{"compound": "SiO2", "space_group": "P6322", "system": "-3% uniaxial strain along [1-100]", "measured": "unstrained SiO2 (hexagonal): density 2650 kg/m³ (298 K); unstrained SiO2 (β-tridymite (intermediate), P6322): a = 5.01 Å", "method": "HSE06", "lattice constant a [Å]": 4.967, "lattice parameter c [Å]": 8.510, "mass per unit volume [g cm⁻³]": 2.171, "average nearest-neighbor distance ⟨dNN⟩ [Å]": 1.604, "distance from oxygen to the closest atom in its first coordination shell [Å]": 1.601, "d_max from O to its first coordination shell [Å]": 1.610}
{"compound": "orthorhombic tin(IV) oxide", "space_group": "#61", "measured": "SnO2 (P42/mnm): band gap 3.6 eV (bulk)", "method": "SG4", "calculated energy gap [eV]": 1.2}
{"compound": "NbMoRuNi", "space_group": "F-43m", "method": "vdW-DF3-opt1", "N(E) within ~0.2 eV of EF [states/eV per atom]": 1.374, "average band velocity magnitude at EF [10⁵ m/s]": 2.194}
{"compound": "monoclinic Fe2Pt", "space_group": "#12", "method": "LDA", "remark": "doubtful: the cells may differ in a second way, such as a distortion that only some of them made, so their differences needn't come from the stated change", "N(E) within ~0.2 eV of EF [states/eV per atom]": 1.141, "electron spin polarization in an energy window around EF [%]": -0.09}
{"compound": "rhombohedral InB4N2As3", "space_group": "#160", "method": "PBEsol", "N(E) within ~0.2 eV of EF [states/eV per atom]": 0.115}
{"compound": "triclinic C18H12N4", "space_group": "#2", "method": "HISS", "calculated energy gap [eV]": 2.6}
{"compound": "orthorhombic Hf2TaGe6", "space_group": "#21", "method": "AM05", "N(E) within ~0.2 eV of EF [states/eV per atom]": 0.290}
{"compound": "orthorhombic VPd4Au3", "space_group": "#69", "system": "-1% equibiaxial strain in (001)", "method": "PBEsol+DMFT", "largest long-lived d-shell local moment in the paramagnetic state [Bohr magnetons]": 2.174, "largest instantaneous d-shell magnetic moment [Bohr magnetons]": 2.670}
{"compound": "monoclinic NbCrW4CN5", "space_group": "#6", "method": "MACE-MPA-0 (machine-learned potential)", "remark": "without LO-TO splitting", "ω_max(Γ) [cm-1]": 519}
{"compound": "orthorhombic NaB6C", "space_group": "#38", "method": "PBEsol", "electron effective mass [m0]": 0.35}
{"compound": "tetragonal TiNi6Si", "space_group": "#123", "method": "BLYP", "mean atomic volume [Å³ per atom]": 12}
{"compound": "trigonal Ni3AgCu4In4", "space_group": "#156", "method": "PET-OMat-S (machine-learned potential)", "mean atomic volume [Å³ per atom]": 15}